DFT results

crystal & symmetry & system & functional & remark & result \\
\hline
face-centered cubic Ir & - & neutral single vacancy (VIr), simulation box of 27 atoms & GGA-PBEsol & - & electronic density of states near the Fermi level (within about 0.4 eV) 0.992 states/eV per atom \\
SnGe (tin germanide) & Pm & phosphorus-for-germanium substitution (PGe) (next to 2 Ge and 2 Sn), 12.5% P-doped & GGA-PBEsol & - & electronic density of states near the Fermi level (within about 0.4 eV) 0.160 states/eV per atom \\
La2Pt3AuSi4 & Amm2 & - & DFT-LDA & - & electronic density of states near the Fermi level (within about 0.4 eV) 0.382 states/eV per atom \\
K2RhF6 & P-3m1 & - & GGA-PBEsol & - & electronic density of states near the Fermi level (within about 0.4 eV) 0.560 states/eV per atom; spin polarization around the Fermi energy -59.47 %; largest local spin magnetic moment μ$_{spin}$ 0.527 Bohr magnetons \\
LiAgSnSb$_{2}$ (lithium silver tin antimonide) & P$\bar{4}$m2 & - & r²SCAN & - & electronic density of states near the Fermi level (within about 0.4 eV) 0.167 states/eV per atom \\
intermetallic La$_{4}$Sn$_{2}$Pb & I$\bar{4}$2d & - & SCAN & - & electronic density of states near the Fermi level (within about 0.4 eV) 0.545 states/eV per atom \\
MgY & P-6m2 & neutral Mg-on-Y antisite (next to 12 Y), 24-atom cell & r²SCAN & - & electronic density of states near the Fermi level (within about 0.4 eV) 1.045 states/eV per atom \\
Li$_{2}$ZnSi$_{3}$ (lithium zinc silicide) & Cm & - & GGA-PBE & - & electronic density of states near the Fermi level (within about 0.4 eV) 0.168 states/eV per atom \\
Zr$_{3}$TaAl$_{2}$C$_{2}$ (zirconium tantalum aluminum carbide) & P3m1 & oxygen-for-carbon substitution (OC) (next to 6 Zr), 1 of 8 replaced & revTPSS & - & electronic density of states near the Fermi level (within about 0.4 eV) 0.357 states/eV per atom \\
delafossite PdCoO2 & R-3m & neutral Pd vacancy, 28-atom cell & GGA-PBEsol & doubtful & electronic density of states near the Fermi level (within about 0.4 eV) 0.446 states/eV per atom \\
WNbO$_{4}$ (tungsten niobium oxide) & P$\bar{6}$m2 & neutral niobium interstitial (Nb$_{i}$), simulation box of 24 atoms & PBE+D3(BJ) & - & electronic density of states near the Fermi level (within about 0.4 eV) 0.238 states/eV per atom \\
YTiSi (yttrium titanium silicide) & P4/nmm & - & GGA-PBEsol & - & electronic density of states near the Fermi level (within about 0.4 eV) 1.076 states/eV per atom \\